Calculated properties

GaNb in No. 141 by SOGGA (remark: doubtful: it includes the strain energy of another functional's geometry) → E_form -0.38 eV/atom
TiVO4 in P212121 by r²SCAN → E_form -2.96 eV/atom
Sc2GeTe in P63/mmc by r²SCAN → E_form -1.22 eV/atom
Ga6Ni2Co in No. 164 by LDA (remark: doubtful: it includes the strain energy of another functional's geometry) → E_form -0.27 eV/atom